r²SCAN gives LaHgAsO (space group P4/nmm, tetragonal) an a-axis lattice constant of 4.250 Å, a lattice constant c of 9.236 Å, a D_calc of 8.569 g cm⁻³ and a mean distance to the closest neighbouring atom of 2.609 Å.